SCAN predicts that Nb₂TaTi₃C₆ [P2/m, #10] (remark: doubtful: it includes the strain energy of another functional's geometry) has an excess enthalpy over a mechanical mixture of P2/m TiTaC₂ and P2/m TiNbC₂ of 0.291 meV per atom.
DFT-PBE gives NbTa₂Ti₃C₆ [P2/m, #10] (remark: doubtful: it includes the strain energy of another functional's geometry) an excess enthalpy over a mechanical mixture of P2/m TiTaC₂ and P2/m TiNbC₂ of -1.192 meV per atom.